| Compound | Symmetry | Method | Result |
|---|---|---|---|
| SnAuLa | P6<sub>3</sub>mc, hexagonal | r2SCAN | density ρ 9.53 g/cm3; energy above the lowest-energy combination of other phases -80 meV atom⁻¹; energy of cohesion 4.49 eV per atom; density of states at the Fermi level 0.11 per eV per atom |
| aluminum orthovanadate (AlVO<sub>4</sub>) | R-3, rhombohedral | r²SCAN+rVV10 | density ρ 3.35 g/cm3; energy above the lowest-energy combination of other phases 110 meV atom⁻¹; energy of cohesion 6.13 eV per atom |
| BaCsP<sub>7</sub> | P2<sub>1</sub>/m, monoclinic | r²SCAN+rVV10 | density ρ 3.01 g/cm3; energy above the lowest-energy combination of other phases 44 meV atom⁻¹; energy of cohesion 3.65 eV per atom |
| Ga<sub>2</sub>RbCsO<sub>4</sub> | I-4, tetragonal | r2SCAN | density ρ 5.13 g/cm3; energy of cohesion 4.30 eV per atom |
| IrScSb | Pnma, orthorhombic | r2SCAN | density ρ 10.25 g/cm3; energy above the lowest-energy combination of other phases 87 meV atom⁻¹; energy of cohesion 5.45 eV per atom; density of states at the Fermi level 0.42 per eV per atom |
| Na2Lu8Au9 | I4/mmm | r²SCAN+rVV10 | density ρ 12.86 g/cm3; energy above the lowest-energy combination of other phases 28 meV atom⁻¹; energy of cohesion 4.66 eV per atom; density of states at the Fermi level 0.43 per eV per atom |
| AlNaGe | P4/nmm, tetragonal | r2SCAN | density ρ 3.22 g/cm3; energy above the lowest-energy combination of other phases -120 meV atom⁻¹; energy of cohesion 3.11 eV per atom; density of states at the Fermi level 0.10 per eV per atom |
| GaInHgS<sub>4</sub> | I-4, tetragonal | r²SCAN+rVV10 | density ρ 5.16 g/cm3; energy above the lowest-energy combination of other phases 26 meV atom⁻¹; energy of cohesion 3.31 eV per atom |
| Al<sub>6</sub>LaBa | P4/nmm, tetragonal | r2SCAN | density ρ 3.80 g/cm3; energy above the lowest-energy combination of other phases 43 meV atom⁻¹; energy of cohesion 3.78 eV per atom; density of states at the Fermi level 0.30 per eV per atom |
| Cs2Zn3O4 | C2/c | r²SCAN+rVV10 | density ρ 5.93 g/cm3; energy above the lowest-energy combination of other phases -13 meV atom⁻¹; energy of cohesion 3.58 eV per atom |
| Pd<sub>2</sub>Ac | I4/mmm, tetragonal | r2SCAN | density ρ 10.57 g/cm3; energy above the lowest-energy combination of other phases 19 meV atom⁻¹; energy of cohesion 4.73 eV per atom; density of states at the Fermi level 0.25 per eV per atom |
| Sr<sub>2</sub>SeCl<sub>2</sub> | P-3m1, trigonal | r²SCAN+rVV10 | density ρ 3.72 g/cm3; energy above the lowest-energy combination of other phases 35 meV atom⁻¹; energy of cohesion 4.52 eV per atom |